Computed values

solid Na(C10H20O5)(hfac) (C10H20O5 has SMILES C1COCCOCCOCCOCCO1), molecular crystal, space group P-1, 2 formula units per primitive cell, an ordered model of a disordered crystal | r²SCAN+rVV10//rev-vdW-DF2 (remark: the same calculation in rev-vdW-DF2 missed its lab check on differences between like compounds; melting and decomposition are ignored) | common logarithm of the equilibrium vapor pressure in Pa at 25 °C: -9.3 | common logarithm of the equilibrium vapor pressure in Pa at 125 °C: -2.2 | common logarithm of the equilibrium vapor pressure in Pa at 175 °C: 0.1 | common logarithm of the equilibrium vapor pressure in Pa at 225 °C: 1.9 | temperature at which the vapour pressure of the solid reaches 1 Torr: 503 K
solid Al3(C6H18PSi2)3H6 (C6H18PSi2 has SMILES C[Si](C)(C)[P-][Si](C)(C)C), molecular crystal, space group P63 | PBE0-D4//rev-vdW-DF2 (remark: the same calculation in rev-vdW-DF2 missed its lab check on differences between like compounds; melting and decomposition are ignored; this method overstates metal-organics' vapor pressures, on average over tenfold) | common logarithm of the equilibrium vapor pressure in Pa at 25 °C: -5.5 | common logarithm of the equilibrium vapor pressure in Pa at 200 °C: 3.5 | common logarithm of the equilibrium vapor pressure in Pa at 250 °C: 4.9 | common logarithm of the equilibrium vapor pressure in Pa at 300 °C: 6.1 | temperature at which the vapour pressure of the solid reaches 1 Torr: 434 K
solid Sn(C7H5O2)2(Me)2 (C7H5O2 has SMILES O=c1cccccc1[O-]), molecular crystal, space group P21/c, 4 formula units per primitive cell | r²SCAN+rVV10//rev-vdW-DF2 (remark: the same calculation in rev-vdW-DF2 missed its lab check on differences between like compounds; melting and decomposition are ignored) | common logarithm of the equilibrium vapor pressure in Pa at 25 °C: -6.6 | common logarithm of the equilibrium vapor pressure in Pa at 125 °C: -0.5 | common logarithm of the equilibrium vapor pressure in Pa at 175 °C: 1.5 | common logarithm of the equilibrium vapor pressure in Pa at 225 °C: 3.1 | temperature at which the vapour pressure of the solid reaches 1 Torr: 466 K
solid Fe(C5H7O3)3 (C5H7O3 has SMILES COC(=O)C=C(C)[O-]), molecular crystal, space group P-1, 2 formula units per primitive cell, hypothetical packing copied from the Al analogue | r²SCAN+rVV10//rev-vdW-DF2 (remark: the same calculation in rev-vdW-DF2 missed its lab check on differences between like compounds; melting and decomposition are ignored) | common logarithm of the equilibrium vapor pressure in Pa at 25 °C: -5.9 | common logarithm of the equilibrium vapor pressure in Pa at 100 °C: -0.8 | common logarithm of the equilibrium vapor pressure in Pa at 150 °C: 1.5 | common logarithm of the equilibrium vapor pressure in Pa at 200 °C: 3.4 | temperature at which the vapour pressure of the solid reaches 1 Torr: 438 K
solid Mo(dmamp)2(NtBu)2, molecular crystal, space group P-1, 2 formula units per primitive cell, hypothetical packing copied from the W analogue | r²SCAN-D4//rev-vdW-DF2 (remark: the same calculation in rev-vdW-DF2 missed its lab check on differences between like compounds; melting and decomposition are ignored; this method overstates metal-organics' vapor pressures, on average over tenfold) | common logarithm of the equilibrium vapor pressure in Pa at 25 °C: -0.9 | common logarithm of the equilibrium vapor pressure in Pa at 100 °C: 3.0 | common logarithm of the equilibrium vapor pressure in Pa at 150 °C: 4.7 | common logarithm of the equilibrium vapor pressure in Pa at 200 °C: 6.1 | temperature at which the vapour pressure of the solid reaches 1 Torr: 354 K
bulk crystalline Pb(C4H10NS)2, C4H10NS written in SMILES as CN(C)CC[S-], molecular crystal, space group P212121, 4 formula units per primitive cell, an ordered model of a disordered crystal | r²SCAN-D4//rev-vdW-DF2 (remark: the same calculation in rev-vdW-DF2 missed its lab check on differences between like compounds; melting and decomposition are ignored; this method overstates metal-organics' vapor pressures, on average over tenfold) | common logarithm of the equilibrium vapor pressure in Pa at 25 °C: -3.8 | common logarithm of the equilibrium vapor pressure in Pa at 125 °C: 1.2 | common logarithm of the equilibrium vapor pressure in Pa at 175 °C: 2.9 | common logarithm of the equilibrium vapor pressure in Pa at 225 °C: 4.2 | temperature at which the vapour pressure of the solid reaches 1 Torr: 423 K
solid Pb2(hmds)2(OiPr)2, molecular crystal, space group P-1, 1 formula unit per primitive cell | rev-vdW-DF2 (remark: this method missed its lab check on differences between like compounds; melting and decomposition are ignored; this method overstates metal-organics' vapor pressures, on average over tenfold; this functional's sublimation energies depend on the pseudopotentials) | common logarithm of the equilibrium vapor pressure in Pa at 25 °C: -7.4 | common logarithm of the equilibrium vapor pressure in Pa at 150 °C: 0.2 | common logarithm of the equilibrium vapor pressure in Pa at 200 °C: 2.1 | common logarithm of the equilibrium vapor pressure in Pa at 250 °C: 3.6 | temperature at which the vapour pressure of the solid reaches 1 Torr: 474 K
solid Ag(C10H10F7O2)(PEt3) (C10H10F7O2 has SMILES CC(C)(C)C(=O)C=C([O-])C(F)(F)C(F)(F)C(F)(F)F), molecular crystal, space group Pbcn, 8 formula units per primitive cell | r²SCAN+rVV10//rev-vdW-DF2 (remark: the same calculation in rev-vdW-DF2 missed its lab check on differences between like compounds; melting and decomposition are ignored; a very soft mode may overstate the entropy and pressure) | common logarithm of the equilibrium vapor pressure in Pa at 150 °C: 0.0
solid In2(C4H11OSi)2(CH2SiMe3)4 (C4H11OSi has SMILES C[Si](C)(C)C[O-], CH2SiMe3 has SMILES C[Si](C)(C)[CH2-]), molecular crystal, space group P-1, 2 formula units per primitive cell, hypothetical packing copied from the Ga analogue | r²SCAN-D4//rev-vdW-DF2 (remark: the same calculation in rev-vdW-DF2 missed its lab check on differences between like compounds; melting and decomposition are ignored; this method overstates metal-organics' vapor pressures, on average over tenfold; a very soft mode may overstate the entropy and pressure) | common logarithm of the equilibrium vapor pressure in Pa at 25 °C: -3.3 | common logarithm of the equilibrium vapor pressure in Pa at 125 °C: 2.9 | common logarithm of the equilibrium vapor pressure in Pa at 175 °C: 4.9 | common logarithm of the equilibrium vapor pressure in Pa at 225 °C: 6.5 | temperature at which the vapour pressure of the solid reaches 1 Torr: 383 K
solid Cu(C5H2F7N2)2 (C5H2F7N2 has SMILES N=C(C(F)=C([NH-])C(F)(F)F)C(F)(F)F), molecular crystal, space group P42/n, 4 formula units per primitive cell | r²SCAN+rVV10//rev-vdW-DF2 (remark: the same calculation in rev-vdW-DF2 missed its lab check on differences between like compounds; melting and decomposition are ignored) | common logarithm of the equilibrium vapor pressure in Pa at 25 °C: -7.5 | common logarithm of the equilibrium vapor pressure in Pa at 75 °C: -4.1 | common logarithm of the equilibrium vapor pressure in Pa at 125 °C: -1.5 | common logarithm of the equilibrium vapor pressure in Pa at 175 °C: 0.4 | temperature at which the vapour pressure of the solid reaches 1 Torr: 503 K
solid Ti(C9H19O4Si2)2(OSiMe3)2 (C9H19O4Si2 has SMILES C[Si](C)(C)OC(=O)C=C([O-])O[Si](C)(C)C), molecular crystal, space group C2/c, 2 formula units per primitive cell, hypothetical packing copied from the Zr analogue | rev-vdW-DF2 (remark: this method missed its lab check on differences between like compounds; melting and decomposition are ignored; this method overstates metal-organics' vapor pressures, on average over tenfold; this functional's sublimation energies depend on the pseudopotentials) | common logarithm of the equilibrium vapor pressure in Pa at 25 °C: -3.1 | common logarithm of the equilibrium vapor pressure in Pa at 75 °C: 0.2 | common logarithm of the equilibrium vapor pressure in Pa at 125 °C: 2.6 | common logarithm of the equilibrium vapor pressure in Pa at 175 °C: 4.5 | temperature at which the vapour pressure of the solid reaches 1 Torr: 387 K